Calculated properties

| Crystal | Space group | Theory | Result |
|---|---|---|---|
| rhombohedral Rb3K3SnI8 | #166 | r²SCAN+rVV10 | number of 4p electrons per rubidium atom in filled states 6.0; rubidium 4p band centre (filled states only, valence band top at zero) -10.27 eV; number of 3p electrons per potassium atom in filled states 6.0; potassium 3p band centre (filled states only, valence band top at zero) -13.10 eV; number of 5s electrons per tin atom in filled states 2.0; tin 5s band centre (filled states only, valence band top at zero) -5.06 eV |
| rhombohedral Li3Sc3GeS8 | #166 | r²SCAN | number of 3d electrons per scandium atom in filled states 1.6; number of 4s electrons per germanium atom in filled states 1.2; germanium 4s band centre (filled states only, valence band top at zero) -8.91 eV; number of 4p electrons per germanium atom in filled states 2.2; number of 3p electrons per sulfur atom in filled states 4.8; sulfur 3p band centre (filled states only, valence band top at zero) -2.05 eV |
| monoclinic MnGe2F6 | #15 | r²SCAN+U+rVV10 | number of 2p electrons per fluorine atom in filled states 5.6; fluorine 2p band centre (filled states only, valence band top at zero) -4.25 eV |
| rhombohedral Na2PbUO6 | #146 | r²SCAN | number of 6s electrons per lead atom in filled states 1.0; lead 6s band centre (filled states only, valence band top at zero) -6.87 eV; number of 6p electrons per lead atom in filled states 0.9; lead 6p band centre (filled states only, valence band top at zero) -3.53 eV; number of 6d electrons per uranium atom in filled states 1.7; uranium 6d band centre (filled states only, valence band top at zero) -3.05 eV |
| orthorhombic InGa3Sn2 | #65 | r²SCAN | number of 4p electrons per gallium atom in filled states 1.7; band center ε_4p − E_F of occupied Ga states -4.01 eV; number of 5s electrons per tin atom in filled states 1.5; band center ε_5s − E_F of occupied Sn states -6.43 eV; number of 5p electrons per tin atom in filled states 2.2; band center ε_5p − E_F of occupied Sn states -3.53 eV |
| LiLaSn2 | Cmcm | r²SCAN | number of 5d electrons per lanthanum atom in filled states 2.2; band center ε_5d − E_F of occupied La states -2.14 eV; number of 4f electrons per lanthanum atom in filled states 0.1; band center ε_4f − E_F of occupied La states -1.42 eV; number of 5s electrons per tin atom in filled states 1.4; band center ε_5s − E_F of occupied Sn states -7.63 eV |
| TlCuFeF6 | C2 | r²SCAN+U | number of 3d electrons per iron atom in filled states 5.5; iron 3d band centre (filled states only, valence band top at zero) -5.93 eV; number of 2p electrons per fluorine atom in filled states 5.7; fluorine 2p band centre (filled states only, valence band top at zero) -3.19 eV |
| LiCrSnF6 | P312 | r²SCAN+U | number of 2p electrons per fluorine atom in filled states 5.6; fluorine 2p band centre (filled states only, valence band top at zero) -4.42 eV |
| rhombohedral K4Np3PuSe8 | #166 | r²SCAN+rVV10 | number of 3p electrons per potassium atom in filled states 6.0; potassium 3p band centre (filled states only, valence band top at zero) -14.49 eV; number of 6d electrons per neptunium atom in filled states 1.9; number of 5f electrons per neptunium atom in filled states 4.2; neptunium 5f band centre (filled states only, valence band top at zero) -0.72 eV; number of 6d electrons per plutonium atom in filled states 2.0 |
| monoclinic CuTeSCl | #14 | r²SCAN+rVV10 | number of 3d electrons per copper atom in filled states 9.7; copper 3d band centre (filled states only, valence band top at zero) -1.46 eV; number of 5s electrons per tellurium atom in filled states 1.9; tellurium 5s band centre (filled states only, valence band top at zero) -11.29 eV; number of 5p electrons per tellurium atom in filled states 3.7; tellurium 5p band centre (filled states only, valence band top at zero) -3.49 eV |
| cubic Y6Al2N | #225 | r²SCAN | number of 4d electrons per yttrium atom in filled states 2.0; band center ε_4d − E_F of occupied Y states -1.74 eV; number of 3p electrons per aluminum atom in filled states 2.5; band center ε_3p − E_F of occupied Al states -1.73 eV; number of 2p electrons per nitrogen atom in filled states 4.1; band center ε_2p − E_F of occupied N states -4.40 eV |
| monoclinic RhPdSn6 | #12 | r²SCAN | number of 4d electrons per rhodium atom in filled states 8.5; band center ε_4d − E_F of occupied Rh states -2.82 eV; number of 4d electrons per palladium atom in filled states 9.3; band center ε_4d − E_F of occupied Pd states -3.89 eV; number of 5s electrons per tin atom in filled states 1.5; band center ε_5s − E_F of occupied Sn states -7.38 eV |
| YHfCo2Zn | Imm2 | r²SCAN | number of 3d electrons per zinc atom in filled states 9.9; band center ε_3d − E_F of occupied Zn states -7.32 eV |
| monoclinic GeS | #11 | r²SCAN+rVV10 | number of 4s electrons per germanium atom in filled states 1.7; germanium 4s band centre (filled states only, valence band top at zero) -7.74 eV; number of 4p electrons per germanium atom in filled states 2.1; number of 3p electrons per sulfur atom in filled states 4.4; sulfur 3p band centre (filled states only, valence band top at zero) -3.87 eV |
| Y4GaTe3 | P2/c | r²SCAN+rVV10 | number of 4d electrons per yttrium atom in filled states 2.1; band center ε_4d − E_F of occupied Y states -2.87 eV; number of 4s electrons per gallium atom in filled states 1.2; band center ε_4s − E_F of occupied Ga states -6.13 eV; number of 4p electrons per gallium atom in filled states 2.7; band center ε_4p − E_F of occupied Ga states -1.26 eV |
| CsRb2VSe4 | I-42m | r²SCAN+rVV10 | number of 5p electrons per cesium atom in filled states 6.0; cesium 5p band centre (filled states only, valence band top at zero) -7.95 eV; number of 4p electrons per rubidium atom in filled states 6.0; rubidium 4p band centre (filled states only, valence band top at zero) -10.54 eV; number of 3d electrons per vanadium atom in filled states 3.7; vanadium 3d band centre (filled states only, valence band top at zero) -1.82 eV |